First-principles data

Within r2SCAN, a Ti atom (bonded to 5 N at 1.99 to 2.14 Å and 1 F at 2.16 Å; bonded to the added F; in the electrode's outer plane) at interstitial F (2.0 Å into the monoclinic HfO2(010) from the electrode's outer plane) in a stack of TiN(001)–monoclinic HfO$_{2}$(010)–TiN(001) sandwich structure (remark: one small model of the interface; the stack has a lower, rebuilt form; includes a wider rearrangement of the stack; atoms move off their sites) is found to have a ground-state Bader charge of Ti of 1.88 e.
Within r2SCAN on r2SCAN+rVV10 geometries, a surface Ti atom (bonded to H and 5 N; 0.1 Å below the adsorbate-free surface's top heavy atom; one of 2 alike) beside intact adsorbed SiH4 on clean (100) surface of TiN (θ = 0.86 nm⁻²) is found to have a ground-state Bader charge of Ti of 1.83 e and a Ti Bader charge (core-hole state, incl. hole charge) of 1.45 e.
Within r2SCAN on r2SCAN+rVV10 geometries, a surface Ti atom (bonded to 7 Si, and to N of the adsorbate; level with the adsorbate-free surface's top heavy atom) beside intact adsorbed aniline on bare C54-phase TiSi$_{2}$(001) (θ = 0.64 nm⁻²) (remark: the thin slab distorts; the surface is metastable, as it has a lower form; a bond of the surface opens) is found to have a ground-state Bader charge of Ti of 1.31 e and a Ti Bader charge (core-hole state, incl. hole charge) of 0.91 e.
A surface Ti atom (bonded to 4 O, and to 2 F of the adsorbate; 1.6 Å below the adsorbate-free surface's top heavy atom; one of 2 alike) beside reacted MoF6 (split into F5MoO (with O from the slab, on Ti) and F (on Ti)) on hydroxylated anatase TiO$_{2}$(001) slab with 4.7 terminally bound OH per nm² of surface (θ = 0.78 nm⁻²) was studied in r2SCAN on r2SCAN+rVV10 geometries (remark: the real surface's full reconstruction is left out; other products may be lower), where its ground-state Bader charge of Ti equals 2.37 e, its Ti Bader charge (core-hole state, incl. hole charge) equals 2.18 e and its spread of initial-state Ti 2p3/2 binding-energy shifts over like sites (maximum minus minimum) equals 0.18 eV.